formula  symmetry  case  theory  result
tetragonal Al3Co  P4/mmm  -  LDA  density of electronic states g(E) within roughly 0.2 eV on either side of the Fermi level 0.445 states/eV per atom; average electron speed at the Fermi level 5.810 10⁵ m/s; polycrystalline shear modulus in the Voigt-Reuss-Hill approximation 32.55 GPa; Hill Young's modulus EH 89.26 GPa; stiffness matrix element C11 247.5 GPa; stiffness matrix element C12 65.39 GPa
trigonal Nb2Si3C3Sn2  P3m1  -  LDA  density of electronic states g(E) within roughly 0.2 eV on either side of the Fermi level 0.674 states/eV per atom
TiReSe4  P-6m2  -  LDA  density of electronic states g(E) within roughly 0.2 eV on either side of the Fermi level 0.751 states/eV per atom; highest spin moment of any atom 0.003 μB
monoclinic Ni3CoGeSi3  Pm  -  PBEsol  density of electronic states g(E) within roughly 0.2 eV on either side of the Fermi level 0.288 states/eV per atom
trigonal MoSnS4  P3m1  -  rev-vdW-DF2  density of electronic states g(E) within roughly 0.2 eV on either side of the Fermi level 0.239 states/eV per atom
rhombohedral Zr2Hf2CN2  R3m  under biaxial strain of -0.75% in the (0001) plane  rSCAN  density of electronic states g(E) within roughly 0.2 eV on either side of the Fermi level 0.408 states/eV per atom
cubic Si4Ge3C  P-43m  under biaxial strain of +2% in the (111) plane  GFN1-xTB (tight binding)  density of electronic states g(E) within roughly 0.2 eV on either side of the Fermi level 0.126 states/eV per atom; energy relative to the unstrained structure 9.140 meV per atom; mean in-plane stress (negative in compression) 3.669 GPa
tetragonal WNbTaC3  I4mm  -  r2SCAN  density of electronic states g(E) within roughly 0.2 eV on either side of the Fermi level 0.378 states/eV per atom
tetragonal Ni6PtFe  P4/mmm  -  r2SCAN  density of electronic states g(E) within roughly 0.2 eV on either side of the Fermi level 0.996 states/eV per atom; electron spin polarization in an energy window around EF -66.73 %; highest spin moment of any atom 3.167 μB
orthorhombic NbTaN2  Imm2  -  WC  density of electronic states g(E) within roughly 0.2 eV on either side of the Fermi level 0.077 states/eV per atom
orthorhombic Mo2ZrHfN4  Pmm2  -  PBEsol  density of electronic states g(E) within roughly 0.2 eV on either side of the Fermi level 0.593 states/eV per atom
HfZrN  Cmmm  -1.2% biaxial strain in the (100) plane  PBE  density of electronic states g(E) within roughly 0.2 eV on either side of the Fermi level 0.453 states/eV per atom; energy relative to the unstrained structure 6.117 meV per atom; mean in-plane stress (negative in compression) -5.112 GPa